First-principles data

Ca2SF2 (P-3m1)
functional: r²SCAN
bulk elastic modulus: 73 GPa

SeF (P1)
functional: r2SCAN+rVV10
bulk elastic modulus: 13 GPa